At the DFT (PBE) level, cubic Cu3Ni intermetallic (Pm-3m, No. 221) (remark: doubtful: it includes the strain energy of another functional's geometry) shows an enthalpy of formation of 0.03 eV per atom.